cubic ZnS, -1% biaxial strain in the (001) plane by PBE => energy relative to the unstrained structure 1.117 meV/atom, mean in-plane stress σ_∥ (positive = tensile) -0.909 GPa
Bi2 Ge2 Se1 Te4 (space group Cm) by PBEsol (remark: doubtful: the gap is so narrow that the bands may be inverted) => hole effective mass m_h* harmonically averaged over directions 0.099 m_e
C3 Ge4 Si7 (space group Imm2), at 5 GPa by PBEsol => longest Ge–neighbour distance in the first coordination sphere 2.308 Å, volume change -3.838 %
yttrium indium oxide YInO3 (space group R32) by vdW-DF-cx (remark: doubtful) => hole effective mass m_h* harmonically averaged over directions 2.268 m_e
Cl1 Cu1 Lu1 N1 (space group P3m1) by PBEsol (remark: without LO-TO splitting) => highest phonon wavenumber at q = 0 (without LO–TO splitting) 637 cm⁻¹
CaTiAsBr (space group Pmm2) by HSEsol => calculated band gap 0.00 eV
potassium magnesium zirconium oxide K2MgZrO4 (space group F-43m) by HSE06@PBE => calculated direct gap E_g,dir 3.406 eV
titanium telluride TiTe2 (space group Fd-3m) by PBEsol => lowest optical phonon frequency at Γ (imaginary shown as negative) 74.61 cm⁻¹